Q: What does DFT-PBE give for orthorhombic CuInNaS3 in Imm2?
A: The formation energy is -0.4 eV per atom.

Q: What does DFT (LDA) give for rhombohedral AgO2Sc in R3m (remark: doubtful: it includes the strain energy of another functional's geometry)?
A: The formation energy is -2.5 eV per atom.